r2SCAN+rVV10 run on KNa2Cu3P2 (R-3m) finished: ΔHf = -0.42 eV/atom
hybrid DFT (HSE06) run on orthorhombic strontium lead hafnium oxide SrPbHf2O6 (Imm2, No. 44) finished: ΔHf = -3.01 eV/atom
r2SCAN+rVV10 run on alpha-CsReO4 finished: ΔHf = -2.05 eV/atom; vs observed: CsReO4 (Pnma): formation enthalpy -1076 kJ/mol, or -1.859 eV/atom (298 K)
DFT (r2SCAN) run on orthorhombic aluminum vanadium oxide AlVO4 (C222_1, No. 20) finished: ΔHf = -2.82 eV/atom
DFT (r2SCAN) run on hexagonal potassium palladium telluride K6PdTe2 (P-62m, No. 189) finished: ΔHf = -0.77 eV/atom
DFT (r2SCAN) run on tetragonal La-Mg compound La4Mg (I4/m, No. 87) finished: ΔHf = -0.03 eV/atom
r2SCAN+rVV10 run on tetragonal Ta-Co compound Ta2Co (I4/mcm, No. 140) finished: ΔHf = -0.18 eV/atom
DFT (r2SCAN) run on orthorhombic Mg-In compound MgIn2 (Pnma, No. 62) finished: ΔHf = -0.08 eV/atom